clean monoclinic ZrO2(-111), ordered monolayer of the alcohol C4H10O (R-OH → RO* + H*, R = butyl, H* on a surface anion), coverage 4.51 molecules nm⁻², 2 per surface cell by rev-vdW-DF2 (remark: this kind of calculation missed its lab check; such tilts were far too large; protons moved, so the layer isn't quite the equation's product) -> mean tilt of the tails from the surface normal 19.5 degrees
clean rutile TiO2(110) slab, ordered monolayer of the alcohol C12H26O (R-OH → RO* + H*, R = dodecyl, H* on a surface anion), coverage 3.49 molecules nm⁻², 2 per surface cell by rev-vdW-DF2 (remark: this kind of calculation missed its lab check; sensitive to the slab's thickness; such tilts were far too large; protons moved, so the layer isn't quite the equation's product) -> mean tilt of the tails from the surface normal 54 degrees